{"compound": "Mg₃V₂O₈ (magnesium orthovanadate)", "space_group": "Cmce", "method": "r2SCAN meta-GGA", "volume [Å³ per atom]": 10.9}
{"compound": "intermetallic Li₃RhAl₄", "space_group": "I4/mmm", "method": "r2SCAN meta-GGA", "volume [Å³ per atom]": 14.0}
{"compound": "intermetallic YIn₂Pb", "space_group": "P4/mmm", "method": "r2SCAN meta-GGA", "volume [Å³ per atom]": 26.0}
{"compound": "CaGa₂Te₂S₂", "space_group": "R3̄m", "method": "r2SCAN+rVV10", "volume [Å³ per atom]": 28.0}